Within r2SCAN+D3(BJ), C22H12S2 (space group No. 4) is found to have an average electron effective mass of 2.03 m_0.
Within r2SCAN+SOC, Li2AgTaSe2S2 (space group No. 42) is found to have an average electron effective mass of 0.55 m_0.
Within r2SCAN, ZrHfSnS6 (space group No. 156) is found to have an average electron effective mass of 0.60 m_0.
Within GLLB-SC, 2H-stannic sulfide (space group No. 164) is found to have an average electron effective mass of 0.49 m_0.